Simulation summary

Fe₃Ni₁₃ [P-6m2, #187] / r²SCAN / magnetic moment: 1.2 μB/atom
GaMoO₄ [I4₁md, #109] / r2SCAN+U (remark: without scattering by spins) / κL along a at 300 K (BTE, r2SCAN+U): 12.10 W/(m K) / b-axis lattice thermal conductivity κl at T = 300 K from Boltzmann transport theory at the r²SCAN+U level: 12.10 W/(m K) / c-axis lattice thermal conductivity at 300 K from the Boltzmann transport equation with r2SCAN+U: 12.30 W/(m K) / largest principal value of the r2SCAN+U BTE lattice thermal conductivity tensor at 300 K: 12.30 W/(m K) / average κL at 300 K without isotope scattering (r2SCAN+U, phonon BTE): 12.33 W/(m K)
Fe₅Ga [Cmmm, #65] / r²SCAN / bulk modulus B0: 152 GPa
Ca₃InN₃ [P6₃/m, #176] / HSE06 / HSE06 BTE lattice thermal conductivity κL in the best-conducting direction at 300 K: 5.31 W/(m K) / HSE06 gain in phonon thermal conductivity at 300 K on removing isotope scattering: 0.5 %
Fe₂Ni₃ [C2/m, #12] / r²SCAN / intermediate-to-maximum principal plasma frequency ratio: 1 / α_sol (flat surface): 33 % / luminous transmittance in daylight (200 nm film): 0.00 % / plasmonic quality factor −ε1/ε2 at 555 nm: 0.37 / reflectance at 555 nm: 64 % / 555 nm reflectivity contrast between light polarizations: 5 points
NaCuO [I4/mmm] / HSE06 / computed band gap: 2.7 eV
LiPbInO₄(110) surface [Imma, #74] / r²SCAN (remark: may be polar) / surface energy γ: 1.0 J m-2
PdTe₅ [P2/m, #10] / r²SCAN / shear modulus G: 18 GPa / Young modulus: 46 GPa
ThAl4C4 [I4/m] / r²SCAN / crystallographic density Dx: 5.72 g/cm^3 / formation energy ΔEcp relative to the most competing phases: -28 meV/atom / cohesion energy: 5.97 eV per atom
Ba3Al3P5 [R-3c] / r2SCAN+rVV10 / crystallographic density Dx: 3.62 g/cm^3 / formation energy ΔEcp relative to the most competing phases: -13 meV/atom / cohesion energy: 4.36 eV per atom [observed: density 3.624 g/cm³ (rhombohedral, 200 K, X-ray density)]
half-Heusler TiPtGe [F-43m, #216] / phonons at Γ and the response to a field (r2SCAN) / ε_static as supplied to AMSET: 22.5 / effective POP energy: 32 meV
rock-salt SrO [Fm-3m], start: HSE06 / G₀W₀@HSE06 (with r2SCAN's spin-orbit coupling added) / minimum direct G0W0 band gap with spin-orbit coupling (HSE06 starting point): 6.17 eV / smallest vertical gap relative to the band gap Eg, both from HSE06-based G₀W₀ with spin-orbit effects included: 0.11 eV